Simulation summary

| compound | space group | system | theory | remark | result |
|---|---|---|---|---|---|
| Cu2ZnSnSe3S | Cm | - | PET-OMat-S (machine-learned potential) | - | lowest optical phonon at the zone centre (negative if imaginary) 58.54 cm⁻¹ |
| AlB2P2As | Imm2 | at 2.5 GPa | DFT (r2SCAN) | - | volume 14.7 Å³/atom |
| LaPtBi2 | P4/nmm | - | SevenNet-l3i5 (machine-learned potential) | - | bulk modulus 58 GPa |
| ZrIrAgIn intermetallic | F-43m | on the lattice of ZrIrCuIn | DFT (PBEsol) | - | lowest optical phonon at the zone centre (negative if imaginary) 103.2 cm⁻¹ |
| GeSnS4 | I-4 | - | PET-MAD-S 1.6 (machine-learned potential) | - | elastic constant C44 21.88 GPa; Poisson's ratio (Hill average) 0.174; longitudinal speed of sound in a polycrystal 2.830 km/s; transverse speed of sound in a polycrystal 1.779 km/s; elastic Debye temperature 196.0 K |
| AgInGa4S4Se4 | P-42m | +0.75% shear strain between [110] and [001] | DFT (PBEsol) | - | energy relative to the unstrained cell 0.080 meV/atom; shear stress 0.143 GPa |
| BaCu2SiSe2Te2 | C2 | - | HSE12s | - | transverse speed of sound in a polycrystal 1.747 km/s; elastic Debye temperature 191.0 K |
| indium gallium arsenide (InGa4As5) | I-4m2 | on the lattice of InGa4P5 | DFT (PBEsol) | doubtful | static permittivity 13.9 |